Simulation summary

When Sn5GeN8 in R-3m is calculated with DFT-LDA, the Ge3N4–Sn3N4 mixing energy (Fd-3m endmembers as reference) is 30.96 meV per atom.

We ran HSE06 hybrid DFT on the neutral point defect V_Se in Tl2SeCl2Br4 in I4/m (36 atoms per supercell, pure elements as reference) (remark: doubtful: it includes the strain energy of another functional's geometry) and found that its formation energy is 3.41 eV.

We ran DFT (PBEsol) on the (010) surface of Cs2SrZn2Se4 in C2/m (8.5 Å film) and found that its surface energy γ is 0.45 J m⁻².

We ran r2SCAN meta-GGA on the point defect Sc_Nb (3-fold site) in Nb3GaC2 in P6_3/mmc (substitution level 1/24) and found that its unit cell dimension a is 3.139 Å, its lattice parameter c is 18.88 Å, its mean dopant–neighbour distance over the 3 closest atoms is 2.232 Å and its ΔV_atom/V_atom is 0.625 %.

We ran r2SCAN meta-GGA on Sc4Pb3Ge5 in Cm and found that its formation energy from the elements is -0.38 eV/atom.

We ran r2SCAN meta-GGA on the neutral point defect Li_i in BaIrRhO6 in P312 (calculated in a cell of 27 atoms) (remark: doubtful: the average over energy may be far from the value at the Fermi level itself, and can even change the other way) and found that its DOS near EF (about ±0.4 eV) is 0.652 states/eV per atom.

When the point defect Au_Ag in Ca3Pd2Ag in P4/mmm (substitution level 1/4) is calculated with r2SCAN meta-GGA, the DOS near EF (about ±0.4 eV) is 0.375 states/eV per atom.

When manganese monogermanide(10-10) surface in P6/mmm (film 7.2 angstroms in thickness) is calculated with r2SCAN meta-GGA, the vacuum work function is 4.42 eV.